Calculated properties

Crystal  Case  Theory  Remark  Result
Mo₅Si₃ grown by thermal ALD on Si-terminated Mo₅Si₃(110) with the pulse sequence MoH2Cp2 → Si₂H₆  doses: 10 Pa for 2 s then 100 Pa for 10 s, with 5 s purges  a mean-field microkinetic model on rev-vdW-DF2 (worse than guessing on published processes)  this model missed its lab check; the model has no sink for the precursor's carbon, so any that stays limits growth; no growth of Mo5Si3, with solid SiC favoured; that may be false, as this functional puts deposition too far uphill  net Mo deposition per ALD cycle at 100 °C 0.00 atoms/nm²; net Si deposition per ALD cycle at 100 °C 0.00 atoms/nm²; net Mo deposition per ALD cycle at 200 °C 0.00 atoms/nm²; net Si deposition per ALD cycle at 200 °C 0.00 atoms/nm²; net Mo deposition per ALD cycle at 300 °C 0.00 atoms/nm²; net Si deposition per ALD cycle at 300 °C 0.00 atoms/nm²
thermal ALD of Mo on Mo(110) from Mo(PhMe)2, then O3, then H2  doses: 10 Pa for 2 s then 100 Pa for 10 s then 100 Pa for 10 s, with 5 s purges  a mean-field microkinetic model on r2SCAN+rVV10//rev-vdW-DF2 (worse than guessing on published processes)  this model missed its lab check; depends on steps whose barriers are unknown; the model has no sink for the precursor's carbon, so any that stays limits growth; saturation is unsure, as dense layers rebuild the surface; self-limited growth, with solid MoO2 favoured  net Mo deposition per ALD cycle at 300 °C 0.98 atoms/nm²